First-principles data

Crystal, Symmetry, Method, Result
C2H4N2Te2, P21/c, rev-vdW-DF2, calculated bandgap energy 1.0 eV
orthorhombic PbNb6O16, "Amm2, #38", r²SCAN, mean atomic volume 13 Å^3/atom